Computed values

## Ca3BN3 in P4/mmm, calcium vacancy, 2h position, fractional coordinates 0.5, 0.5, 0.28
r²SCAN with HSE06 band edges results
(0/−) charge transition level above the VBM: 0.05 eV
(0/−) charge transition level below the CBM: 1.28 eV
(−/2−) charge transition level above the VBM: 0.20 eV
(−/2−) charge transition level below the CBM: 1.13 eV

## LaMgPd2Ge2 in P-3m1, (10-10) surface, ending in LaMg over PdGe
r²SCAN results
work function: 2.7 eV

## YAl2Ge2 in P-3m1, (10-10) slab, outermost layer Y, subsurface AlGe
r²SCAN results
work function: 2.7 eV

## Y2RuAu in P4/mmm, neutral ruthenium vacancy, in the ruthenium-rich limit
r²SCAN results
E_f: 1.0 eV

## Ta1−xCrx (x = 0.25) in Im-3m, random alloy
r²SCAN results
mixing enthalpy ΔH_mix: 119.1 meV atom⁻¹
ΔH_mix/[x(1 − x)]: 0.635 eV per shared site
density: 14.73 g/cm³
unit-cell volume increase over the Vegard value: 0.5 %

## ordered WSe0.5S1.5 in P-6m2
r²SCAN+rVV10 results
closest W–S contact distance: 2.41 Å
closest W–Se contact distance: 2.51 Å

## Hf2InN in P63/mmc, (10-11) slab, outermost layer N, subsurface In and, on the other side, outermost layer In, subsurface Hf
r²SCAN results
mean surface excess energy per unit area: 1.61 J m⁻²
average isotropic surface stress (positive = tensile): 1.2 N/m

## monoclinic silicon arsenide, germanium substitutional on arsenic, on the 4i (0.33, 0, 0.33) site
r²SCAN+rVV10 with HSE06 band edges results
no. of unpaired e⁻ (charge 0): 1
no. of unpaired e⁻ (charge -1): 0.00